Computed values

adsorbate-free Si(001)-(2x1), band of the wag of AsH2 bonded to Si (one mode per cell) at the reacting site after the step AsH3(g) → AsH2* + H* (at the two atoms of one dimer (bare Si and bare Sn)), computational cell 2.4 nm² in area; PBEsol (remark: not checked against measurements; the product may have lower forms); absolute IR intensity A per cell (E-field perpendicular to the surface): 3.9 km/mol
the gas-phase dissociative electron attachment e⁻ + PMe2(OSiMe3) → PMe(OSiMe3) + CH3⁻; CCSD(T)//ωB97X-D3(BJ) (remark: not checked against measurements); thermodynamic threshold (T = 0 K): 3.02 eV
rutile MgF2 (P42/mnm, tetragonal), Au on the Mg site; HSE06; luminescence band width at room temperature for capture of a hole by the defect with charge -1: 0.82 eV
RuCp2 adsorbed on Ru(0001) precovered with 3.8 CO per nm², 1.59 nm² cell; RPBE//rev-vdW-DF2 (remark: the same calculation in rev-vdW-DF2 missed its lab check on clean surfaces); ΔE_ads (negative for stable adsorption): 0.42 eV; adsorption energy relative to that on the clean surface (positive = destabilized): -0.11 eV
gaseous VS, name: vanadium monosulfide; binary-encounter-Bethe (BEB) theory on G0W0 levels//ωB97X-D3(BJ) (remark: not checked against measurements); total cross section for ionization by electron impact at 8 eV: 0.0205 Å²; total cross section for ionization by electron impact at 10 eV: 0.854 Å²; total cross section for ionization by electron impact at 12 eV: 2.16 Å²; total cross section for ionization by electron impact at 15 eV: 3.81 Å²; total cross section for ionization by electron impact at 20 eV: 5.77 Å²; total cross section for ionization by electron impact at 30 eV: 8.07 Å²
Si2N2O (Cmc21, orthorhombic), Ti on the Si site, spin-polarized, total moment 2 μB at charge state -2 and 1 μB at charge state -3, not the lowest-energy structure but a metastable one at charge state -2; HISS (remark: one charge is never the lowest (negative U); this method missed its lab check); trap level E_t − E_v (3-/2-): 4.46 eV; trap depth E_c − E_t (3-/2-): 2.97 eV
gas-phase protolysis Pt(CH3)2CpI + HI → Pt(CH3)CpI2 + CH4; r2SCAN-D4//ωB97X-D3(BJ) (remark: the same calculation in ωB97M-V missed its lab check on transition metals' reaction enthalpies); H(products) − H(reactants) at 298 K: -97.6 kJ/mol
single Fe atom on freestanding monolayer 1H-MoSe2 with one Mo and its six coordinating Se atoms removed, in its most strongly bound position; r2SCAN+rVV10 (remark: a lower state that displaces an atom of the sheet isn't counted); normal distance to the central plane of the 2D layer: 0.00 Å; Bader charge of Fe: 0.46 e; Hirshfeld-partitioned spin magnetization on Fe: 3.22 Bohr magnetons; net spin moment: 4 Bohr magnetons; minimum Fe–Se distance: 2.44 Å; minimum Fe–Mo distance: 2.69 Å
α-cristobalite SiO2(101) with 4.9 single silanols per nm², reaction O-H* + BCl3 → O-BCl2* + HCl (first ligand exchange), 1.63 nm² cell; HSE06-D3(BJ)//r2SCAN+rVV10 (remark: r2SCAN+rVV10 missed its lab check on barriers; a lower path may exist; other bonds change too); activation barrier relative to the adsorbed state: 0.39 eV; overall reaction barrier, maximum energy rise from any state to a subsequent state, including product desorption: 0.44 eV
amorphous 2:1:2 indium-gallium-zinc oxide, O atom (bonded to 1 Ga and 3 Zn; 2.62 Å from the defect) at an O vacancy (charge +2; the missing O was bonded to 1 In and 3 Zn; nearest metals Zn at 1.9 Å, Zn at 2.4 Å, Zn at 2.4 Å, In at 2.6 Å and Zn at 3.1 Å); LAK on r2SCAN geometries (remark: such values missed their lab check; a learned potential made the glass); C_Q(¹⁷O): 3.10 MHz
the first transition state in the aqueous cleavage of the B-O bond of B(OH)F-OSi(OH)3 (a cluster model of borosilicate glass) by F⁻ with NH4⁺, 3 further explicit waters, etchant at 1 mol/L, its parts already together, associative path; at this point: B-F forms; ωB97M-V/SMD//B3LYP-D4; Wiberg bond index of the B–O bond to the leaving group: 0.94; IAO atomic charge at the B centre: 0.99 e; IAO partial charge of the leaving oxygen atom: -0.88 e; B-F WBO (bond being formed): 0.22
amorphous In-Ga oxide (In:Ga = 3:1), O atom (bonded to 3 In; 3.29 Å from the defect) at an O vacancy (charge +2; the missing O was bonded to 2 In and 1 Ga; nearest metals Ga at 2.1 Å, In at 2.5 Å, In at 2.7 Å, In at 3.1 Å and In at 3.2 Å); r2SCAN (remark: such values missed their lab check; a learned potential made the glass); C_Q(¹⁷O): 2.99 MHz; quadrupolar asymmetry parameter η_Q: 0.43
a-Ga2O3, one N2 molecule, energetically preferred site in one glass model, centered 2.56 Å from the nearest atom of the unperturbed network, closest approach N–O at 2.57 Å; rev-vdW-DF2 on r2SCAN+rVV10 geometries (remark: not checked against measurements; a learned potential made the glass); dissolution energy (referenced to the free gas, negative if favorable): 0.35 eV
zincblende GeSi, N on the Ge site, ordered structure, neutral defect with 1 unpaired electron, N relaxed off-site; HSE06 (partly with r2SCAN force constants) + T-matrix (remark: not checked against measurements; leaves out scattering by the defect's spin or reorientation; from a small supercell, whose images affect the defect strongly; the real, disordered material conducts heat much less well); ν_res, lowest resonant scattering frequency of phonons, sharp or broad, from phase shifts: 4.8 THz
2H-MoS2 (P63/mmc) with As on 1.56% of the S sites (5.8×10²⁰ cm⁻³), bulk layered crystal, periodic array of neutral dopants, at the undoped r2SCAN+rVV10 lattice, no spin-orbit coupling; LAK on r2SCAN+rVV10 geometries (remark: the same calculation in HSE06 missed its lab check); m_opt,c of the pristine host under rigid-band hole doping to the same carrier concentration: 1.05 m₀; optical effective mass perpendicular to the c axis of the undoped host in the rigid-band approximation at the same hole concentration: 0.759 m₀
gas-phase dissociative electron attachment e⁻ + WO2H(OiPr) → WO2(OiPr) + H⁻; CCSD(T)//ωB97X-D3(BJ) (remark: not checked against measurements; some of this molecule's thresholds have a large triples correction); thermodynamic threshold (T = 0 K): 2.74 eV
a free film of α-PbO2-type (Pbcn) GeO2, with water at a chemical potential of -1.0 eV from a free molecule's energy at 0 K, from bulk and surface energies alone; one-shot HSE06 on r2SCAN+rVV10 orbitals and geometries (remark: the same calculation in r2SCAN+rVV10 missed its lab check; rough under about 2 nm); thickness below which it is more stable than the rutile (P42/mnm) phase (at that phase's density): 0.61 nm
amorphous In-Ga-Zn oxide (In:Ga:Zn = 2:1:1), In atom (with a share of the trapped electrons; neighbours O at 2.08, 2.15 and 2.18 Å; nearest metal In at 2.85 Å; 2.3 Å from the defect) at an O vacancy holding one H (charge -1; as H on metal; the missing O was bonded to 1 In and 2 Ga; nearest metals Ga at 1.9 Å, Ga at 2.0 Å, In at 2.3 Å, In at 3.0 Å and Zn at 3.5 Å); HSE06 on r2SCAN geometries (remark: such values missed their lab check, which had only other elements; a learned potential made the glass; it may ionize in a larger cell; metals trap two of the electrons, and in HSE06 such forms are almost never as stable as charge +1; the sign means little, as η is near 1); quadrupole coupling constant C_Q of ¹¹⁵In: -170 MHz; quadrupolar asymmetry parameter η_Q: 0.91
perovskite SrZrO3 with 1 N and 1 F both substituting for O per 8 formula units, most stable of the configurations tested, unstressed, P1 space group; PBEsol (remark: not checked against measurements); softest optical mode frequency at Γ (40 atoms per cell, LO-TO splitting not included): 64 cm^-1; maximum zone-center optical frequency ω_max for the 40-atom cell excluding LO-TO splitting: 888 cm^-1
4H-SiC (P63mc, hexagonal), Zn interstitial defect, 4H polytype, neutral charge state, directionally averaged; HSE06 (partly with r2SCAN force constants) + T-matrix and Boltzmann transport (remark: the same calculation in r2SCAN missed its lab check; from a small supercell, whose images affect the defect strongly); k_L (300 K, defect conc. 1e17 cm⁻³): 468 W m⁻¹ K⁻¹; phonon thermal conductivity at room temperature and a defect density of 1 × 10¹⁸ cm⁻³: 446 W m⁻¹ K⁻¹; κ_L at room temperature with 1 × 10¹⁹ defects/cm³: 343 W m⁻¹ K⁻¹; κ_L at room temperature with 1 × 10²⁰ defects/cm³: 162 W m⁻¹ K⁻¹
one Au adatom on strained Ir(111) (ε_xx = ε_yy = +1.5%); transition-state theory on r2SCAN+rVV10 (remark: not checked against measurements; the program warned about an electronic state); hopping rate per path in the easiest direction at 25 °C: 9.8e+08 s⁻¹; hopping rate per path in the easiest direction at 100 °C: 4.1e+09 s⁻¹; hopping rate per path in the easiest direction at 250 °C: 2.1e+10 s⁻¹; hopping rate per path in the easiest direction at 400 °C: 5.3e+10 s⁻¹
β-Si3N4(0001) surface with 6.0 NH2 and 6.0 NH groups per nm², N atom (in C2H7NSi; bonded to 2 C and Si) of the adsorbed product of the step N-SiH(NMe2)2* + H → N-SiH(NMe2)* + HNMe2 (earlier: SiH(NMe2)3 binds at N-H and loses NMe2 as HNMe2), adsorbate coverage of 0.67 per nm²; r2SCAN+rVV10 (remark: the product may have lower forms); interatomic distance between bonded N and C atoms: 1.45 Å; interatomic distance between bonded N and Si atoms: 1.74 Å; vertical distance above the highest heavy atom of the adsorbate-free surface: 2.5 Å
AlH(N(CH3)2)2 adsorbed on Al-terminated D023-ZrAl3(110); rev-vdW-DF2; shortest Al_ads–Al_surf distance: 2.63 Å; nearest surface Zr distance from adsorbate Al: 2.79 Å; nearest surface Al distance from adsorbate N: 2.08 Å; nearest surface Al distance from adsorbate H: 1.78 Å; d_max(Al-N) within the adsorbate: 1.97 Å; intramolecular C–N bond length of the adsorbed species: 1.48 Å
an O vacancy with added 2 H near the interface of SiO2 on Si(001) (model 3), 1.8 Å into the amorphous SiO2 from interface 1; HISS (remark: one site in one model; its depth differs with its charge; not checked against measurements); E_b relative to 2 free H atoms (positive if bound), at fixed charge q = 0: 5.35 eV; energy gained on binding 2 isolated hydrogen atoms, Fermi level at the VBM of Si: 5.35 eV; binding energy relative to 2 atomic H (positive if bound), Fermi level at the center of the Si bandgap: 5.35 eV; binding energy of 2 H atoms with respect to free atoms, positive for bound, Fermi level at the Si conduction-band edge: 5.35 eV